| crystal | system | method | remark | result |
|---|---|---|---|---|
| reduced-density amorphous InGaZnO4 (ρ = 5.24 g cm⁻³) | In atom (neighbours O at 2.05, 2.09, 2.10 and 2.16 Å; H at 1.97 Å; nearest metal Ga at 2.94 Å; 1.97 Å from the defect) at an O vacancy holding one H (charge 0; as H on metal; the missing O was bonded to 1 Ga and 2 Zn; nearest metals Ga at 1.7 Å, Zn at 1.8 Å, Zn at 1.8 Å, In at 3.1 Å and Zn at 3.5 Å) | DFT (r2SCAN) | a learned potential made the glass; it may ionize in a larger cell; this form is never the stable one in HSE06 | s-orbital spin population in the atom's PAW sphere 0.015 electrons; p-projected spin density integrated over the atomic PAW sphere 0.018 electrons; d-projected spin population within the atomic PAW sphere 0.006 electrons |
| amorphous indium-zinc oxide (1:1 In:Zn) | In atom (neighbours O at 2.06, 2.09, 2.11, 2.11 and 2.29 Å; nearest metal Zn at 3.10 Å; 2.42 Å from the defect) at an O vacancy (charge +1; the missing O was bonded to 3 In; nearest metals In at 2.2 Å, In at 2.2 Å, In at 2.4 Å, Zn at 3.2 Å and Zn at 3.4 Å) | DFT (r2SCAN) | a learned potential made the glass; it may ionize in a larger cell; this form is never the stable one in HSE06 | s-orbital spin population in the atom's PAW sphere 0.005 electrons; p-projected spin density integrated over the atomic PAW sphere 0.003 electrons; d-projected spin population within the atomic PAW sphere 0.002 electrons |
| amorphous In-Ga-Zn oxide (In:Ga:Zn = 1:4:1) | O atom (neighbours Ga at 1.90 Å (which has 4 O), In at 2.15 Å (5 O), In at 2.15 Å (4 O), Zn at 2.21 Å (5 O); 2.62 Å from the defect) at an O vacancy (charge +1; the missing O was bonded to 1 In and 2 Ga; nearest metals In at 1.4 Å, Ga at 1.8 Å, Ga at 3.2 Å, Ga at 3.3 Å and Ga at 3.4 Å) | HSE06 on r²SCAN geometries | a learned potential made the glass; this form is never the stable one in HSE06 | s-orbital spin population in the atom's PAW sphere 0.005 electrons; p-projected spin density integrated over the atomic PAW sphere 0.057 electrons |
| amorphous In-Ga-Zn oxide (In:Ga:Zn = 2:3:1) | O atom (neighbours Ga at 1.93 Å (which has 3 O), Zn at 1.97 Å (4 O), Ga at 2.05 Å (5 O), In at 2.25 Å (5 O); 2.41 Å from the defect) at an O vacancy holding one H (charge 0; as H on metal; the missing O was bonded to 1 In and 2 Ga; nearest metals Ga at 1.8 Å, Ga at 1.9 Å, In at 2.2 Å, Ga at 3.5 Å and Ga at 3.8 Å) | DFT (r2SCAN) | a learned potential made the glass; this form is never the stable one in HSE06 | s-orbital spin population in the atom's PAW sphere 0.005 electrons; p-projected spin density integrated over the atomic PAW sphere 0.037 electrons |
| a-InGaZnO (In:Ga:Zn = 10:1:1) | H atom (neighbours Zn at 1.75 Å (which has 4 O), In at 2.23 Å (5 O); nearest O at 2.20 and 2.45 Å) with the most spin in its sphere at interstitial H (charge 0; as H on metal; nearest metals Zn at 1.7 Å, In at 2.2 Å, In at 2.8 Å, In at 3.0 Å and Ga at 3.2 Å) | HSE06 on r²SCAN geometries | a learned potential made the glass; the structure isn't a minimum in HSE06; this form is never the stable one in HSE06 | s-orbital spin population in the atom's PAW sphere 0.233 electrons |
| amorphous gallium-zinc oxide (1:5 Ga:Zn) | Zn atom (neighbours O at 1.90, 1.93, 1.98 and 2.02 Å; nearest metal Zn at 2.73 Å; 4.25 Å from the defect) at an O vacancy (charge +1; the missing O was bonded to 1 Ga and 3 Zn; nearest metals Ga at 1.7 Å, Zn at 1.8 Å, Zn at 2.8 Å, Zn at 2.8 Å and Zn at 3.1 Å) | HSE06 on r²SCAN geometries | a learned potential made the glass; this form is never the stable one in HSE06 | s-orbital spin population in the atom's PAW sphere 0.004 electrons; p-projected spin density integrated over the atomic PAW sphere 0.004 electrons; d-projected spin population within the atomic PAW sphere 0.001 electrons |
| a-InGaZnO (In:Ga:Zn = 5:1:6) | In atom (neighbours O at 2.03, 2.04, 2.14, 2.26 and 2.33 Å; nearest metal Zn at 2.93 Å; 2.46 Å from the defect) at an O vacancy holding one H (charge 0; as H on metal; the missing O was bonded to 3 In and 1 Zn; nearest metals Zn at 1.9 Å, In at 2.5 Å, Zn at 2.6 Å, In at 2.6 Å and In at 2.8 Å) | DFT (r2SCAN) | a learned potential made the glass; the structure isn't a minimum in HSE06; it may ionize in a larger cell; this form is never the stable one in HSE06 | s-orbital spin population in the atom's PAW sphere 0.007 electrons; p-projected spin density integrated over the atomic PAW sphere 0.003 electrons; d-projected spin population within the atomic PAW sphere 0.000 electrons |
| Ga2O3 in the amorphous state | Ga atom (neighbours O at 1.86, 1.86, 1.97 and 2.01 Å; nearest metal Ga at 2.66 Å; 1.8 Å from the defect) at an O vacancy holding one H (charge 0; as H on metal; the missing O was bonded to 3 Ga; nearest metals Ga at 1.2 Å, Ga at 1.8 Å, Ga at 2.5 Å, Ga at 3.1 Å and Ga at 3.2 Å) | DFT (r2SCAN) | a learned potential made the glass; this form is never the stable one in HSE06 | s-orbital spin population in the atom's PAW sphere 0.021 electrons; p-projected spin density integrated over the atomic PAW sphere 0.030 electrons; d-projected spin population within the atomic PAW sphere 0.020 electrons |
| a-InGaZnO (In:Ga:Zn = 4:2:3) | O atom (neighbours Ga at 1.87 Å (which has 3 O), Zn at 1.97 Å (4 O), Zn at 2.01 Å (4 O), In at 2.44 Å (6 O); 2.86 Å from the defect) at an O vacancy (charge +1; the missing O was bonded to 1 In, 1 Ga and 1 Zn; nearest metals Ga at 1.7 Å, In at 2.3 Å, Zn at 2.4 Å, In at 2.9 Å and Zn at 3.2 Å) | LAK on r²SCAN geometries | a learned potential made the glass; it may ionize in a larger cell; this form is never the stable one in HSE06 | s-orbital spin population in the atom's PAW sphere 0.005 electrons; p-projected spin density integrated over the atomic PAW sphere 0.053 electrons |
| a-InGaZnO (In:Ga:Zn = 2:1:2) | Ga atom (neighbours O at 1.83, 1.84 and 1.86 Å; nearest metal In at 3.04 Å; 1.63 Å from the defect) with the most spin in its sphere at an O vacancy (charge +1; the missing O was bonded to 2 Ga and 1 Zn; nearest metals Ga at 1.6 Å, Ga at 1.9 Å, Zn at 2.1 Å, Zn at 3.0 Å and In at 3.2 Å) | LAK on r²SCAN geometries | a learned potential made the glass; this form is never the stable one in HSE06 | s-orbital spin population in the atom's PAW sphere 0.051 electrons; p-projected spin density integrated over the atomic PAW sphere 0.074 electrons; d-projected spin population within the atomic PAW sphere 0.011 electrons |
| amorphous In-Ga oxide (In:Ga = 1:5) | O atom (neighbours Ga at 1.83 Å (which has 4 O), Ga at 1.90 Å (5 O), Ga at 1.94 Å (5 O); H at 2.26 Å; 2.26 Å from the defect) at interstitial H (charge 0; as H on metal; nearest metals Ga at 2.1 Å, Ga at 2.1 Å, Ga at 2.6 Å, Ga at 3.0 Å and Ga at 3.1 Å) | DFT (r2SCAN) | a learned potential made the glass; this form is never the stable one in HSE06 | s-orbital spin population in the atom's PAW sphere 0.004 electrons; p-projected spin density integrated over the atomic PAW sphere 0.067 electrons |
| amorphous gallium-zinc oxide (5:1 Ga:Zn) | Ga atom (neighbours O at 1.80, 1.85 and 1.87 Å; nearest metal Ga at 2.74 Å; 1.58 Å from the defect) at an O vacancy (charge +1; the missing O was bonded to 3 Ga and 1 Zn; nearest metals Ga at 1.6 Å, Ga at 1.9 Å, Zn at 2.6 Å, Ga at 2.8 Å and Ga at 3.6 Å) | DFT (r2SCAN) | a learned potential made the glass; this form is never the stable one in HSE06 | s-orbital spin population in the atom's PAW sphere 0.036 electrons; p-projected spin density integrated over the atomic PAW sphere 0.071 electrons; d-projected spin population within the atomic PAW sphere 0.023 electrons |
| a-InGaZnO (In:Ga:Zn = 1:3:2) | O atom (neighbours Ga at 1.97 Å (which has 5 O), Ga at 2.01 Å (4 O), Zn at 2.03 Å (5 O), In at 2.14 Å (6 O); 2.66 Å from the defect) at an O vacancy (charge +1; the missing O was bonded to 1 In and 2 Ga; nearest metals Ga at 1.8 Å, Ga at 1.8 Å, In at 2.5 Å, Ga at 3.0 Å and Zn at 3.2 Å) | LAK on r²SCAN geometries | a learned potential made the glass; this form is never the stable one in HSE06 | s-orbital spin population in the atom's PAW sphere 0.004 electrons; p-projected spin density integrated over the atomic PAW sphere 0.049 electrons |
| amorphous gallium-zinc oxide (2:1 Ga:Zn) | Ga atom (neighbours O at 1.81, 1.83 and 1.84 Å; nearest metal Ga at 2.88 Å; 1.81 Å from the defect) at an O vacancy (charge +1; the missing O was bonded to 2 Ga and 1 Zn; nearest metals Ga at 1.4 Å, Ga at 1.8 Å, Zn at 2.6 Å, Ga at 3.5 Å and Zn at 3.6 Å) | DFT (r2SCAN) | a learned potential made the glass; this form is never the stable one in HSE06 | s-orbital spin population in the atom's PAW sphere 0.048 electrons; p-projected spin density integrated over the atomic PAW sphere 0.075 electrons; d-projected spin population within the atomic PAW sphere 0.015 electrons |
| amorphous indium-zinc oxide (1:5 In:Zn) | O atom (neighbours Zn at 1.92 Å (which has 4 O), Zn at 1.99 Å (4 O), Zn at 2.01 Å (4 O), In at 2.21 Å (5 O); 2.47 Å from the defect) at interstitial H (charge 0; as H on metal; nearest metals Zn at 1.7 Å, Zn at 1.8 Å, Zn at 2.9 Å, Zn at 3.2 Å and Zn at 3.2 Å) | LAK on r²SCAN geometries | a learned potential made the glass; this form is never the stable one in HSE06 | s-orbital spin population in the atom's PAW sphere 0.004 electrons; p-projected spin density integrated over the atomic PAW sphere 0.087 electrons |
| a-InGaZnO (In:Ga:Zn = 1:2:1) | In atom (neighbours O at 2.05, 2.14, 2.15, 2.18 and 2.35 Å; nearest metal Zn at 2.98 Å; 7.22 Å from the defect) at an O vacancy holding one H (charge 0; as H on metal; the missing O was bonded to 1 In, 1 Ga and 1 Zn; nearest metals In at 2.0 Å, Zn at 2.1 Å, Ga at 2.5 Å, Ga at 3.2 Å and Zn at 3.5 Å) | HSE06 on r²SCAN geometries | a learned potential made the glass; this form is never the stable one in HSE06 | s-orbital spin population in the atom's PAW sphere 0.001 electrons; p-projected spin density integrated over the atomic PAW sphere 0.001 electrons; d-projected spin population within the atomic PAW sphere 0.000 electrons |
| a-InGaZnO (In:Ga:Zn = 4:1:1) | Ga atom (neighbours O at 1.78, 1.84, 1.85 and 1.87 Å; nearest metal Zn at 2.70 Å; 2.51 Å from the defect) at interstitial H (charge 0; as H on metal; nearest metals Zn at 1.8 Å, Zn at 2.3 Å, Zn at 2.3 Å, Ga at 2.3 Å and Ga at 2.5 Å) | DFT (r2SCAN) | a learned potential made the glass; the structure isn't a minimum in HSE06; this form is never the stable one in HSE06 | s-orbital spin population in the atom's PAW sphere -0.002 electrons; p-projected spin density integrated over the atomic PAW sphere -0.004 electrons; d-projected spin population within the atomic PAW sphere -0.001 electrons |
| amorphous indium-gallium oxide (1:1 In:Ga) | H atom (neighbours Ga at 1.58 Å (which has 3 O), In at 2.29 Å (5 O); nearest O at 2.75 and 2.84 Å) at an O vacancy holding one H (charge 0; as H on metal; the missing O was bonded to 2 In and 1 Ga; nearest metals Ga at 1.8 Å, In at 2.3 Å, In at 2.6 Å, In at 3.7 Å and In at 3.7 Å) | HSE06 on r²SCAN geometries | a learned potential made the glass; it may ionize in a larger cell; this form is never the stable one in HSE06 | s-orbital spin population in the atom's PAW sphere 0.003 electrons |
| amorphous In-Ga-Zn oxide (In:Ga:Zn = 1:3:6) | Zn atom (neighbours O at 1.92, 1.93, 2.13 and 2.18 Å; nearest metal Zn at 2.86 Å; 2.14 Å from the defect) at an O vacancy (charge +1; the missing O was bonded to 1 Ga and 3 Zn; nearest metals Ga at 1.8 Å, Zn at 1.9 Å, Zn at 2.1 Å, Zn at 2.6 Å and Ga at 3.1 Å) | HSE06 on r²SCAN geometries | a learned potential made the glass; this form is never the stable one in HSE06 | s-orbital spin population in the atom's PAW sphere 0.008 electrons; p-projected spin density integrated over the atomic PAW sphere 0.006 electrons; d-projected spin population within the atomic PAW sphere 0.004 electrons |
| amorphous indium-gallium oxide (3:1 In:Ga) | In atom (neighbours O at 2.11, 2.13, 2.16, 2.23 and 2.26 Å; nearest metal In at 3.24 Å; 2.22 Å from the defect) with the most spin in its sphere at an O vacancy (charge +1; the missing O was bonded to 4 In; nearest metals In at 2.2 Å, In at 2.3 Å, In at 2.3 Å, In at 2.4 Å and In at 3.6 Å) | LAK on r²SCAN geometries | a learned potential made the glass; it may ionize in a larger cell; this form is never the stable one in HSE06 | s-orbital spin population in the atom's PAW sphere 0.032 electrons; p-projected spin density integrated over the atomic PAW sphere 0.025 electrons; d-projected spin population within the atomic PAW sphere 0.006 electrons |
| amorphous gallium-zinc oxide (1:2 Ga:Zn) | Zn atom (neighbours O at 1.87, 1.89 and 1.97 Å; nearest metal Zn at 2.87 Å; 1.81 Å from the defect) at an O vacancy (charge +1; the missing O was bonded to 1 Ga and 3 Zn; nearest metals Ga at 1.7 Å, Zn at 1.8 Å, Zn at 2.6 Å, Zn at 2.6 Å and Zn at 3.5 Å) | HSE06 on r²SCAN geometries | a learned potential made the glass; this form is never the stable one in HSE06 | s-orbital spin population in the atom's PAW sphere 0.012 electrons; p-projected spin density integrated over the atomic PAW sphere 0.028 electrons; d-projected spin population within the atomic PAW sphere 0.017 electrons |
| amorphous indium-gallium oxide (1:2 In:Ga) | O atom (neighbours Ga at 1.87 Å (which has 4 O), Ga at 1.88 Å (3 O), In at 2.24 Å (5 O); 3.18 Å from the defect) at an O vacancy (charge +1; the missing O was bonded to 2 In and 1 Ga; nearest metals Ga at 1.9 Å, In at 2.1 Å, In at 2.4 Å, Ga at 3.0 Å and Ga at 3.4 Å) | LAK on r²SCAN geometries | a learned potential made the glass; this form is never the stable one in HSE06 | s-orbital spin population in the atom's PAW sphere 0.004 electrons; p-projected spin density integrated over the atomic PAW sphere 0.060 electrons |
| amorphous indium-zinc oxide (1:3 In:Zn) | Zn atom (neighbours O at 1.90, 1.96 and 1.97 Å; nearest metal Zn at 2.73 Å; 3.1 Å from the defect) at an O vacancy holding one H (charge 0; as H on metal; the missing O was bonded to 2 In and 2 Zn; nearest metals Zn at 2.0 Å, In at 2.1 Å, In at 2.4 Å, Zn at 3.0 Å and Zn at 3.1 Å) | LAK on r²SCAN geometries | a learned potential made the glass; this form is never the stable one in HSE06 | s-orbital spin population in the atom's PAW sphere 0.004 electrons; p-projected spin density integrated over the atomic PAW sphere 0.026 electrons; d-projected spin population within the atomic PAW sphere 0.026 electrons |
| amorphous In-Ga-Zn oxide (In:Ga:Zn = 2:1:1) | O atom (neighbours Zn at 1.98 Å (which has 5 O), In at 2.07 Å (6 O), In at 2.08 Å (4 O); 2.6 Å from the defect) at an O vacancy holding one H (charge 0; as H on metal; the missing O was bonded to 3 In and 1 Zn; nearest metals Ga at 1.7 Å, In at 1.8 Å, In at 2.3 Å, Zn at 2.9 Å and In at 3.6 Å) | HSE06 on r²SCAN geometries | a learned potential made the glass; this form is never the stable one in HSE06 | s-orbital spin population in the atom's PAW sphere 0.006 electrons; p-projected spin density integrated over the atomic PAW sphere 0.061 electrons |